CaAgAsO4 [Cmcm] | GGA-PBEsol | frequency of the lowest Γ-point optical mode (negative values denote imaginary frequencies) 37.63 1/cm
NbIr [Cmmm] | HSE12s | calculated band gap 0.00 eV [expt.: NbIr (phase not stated): band gap 0 eV (a metal, no gap)]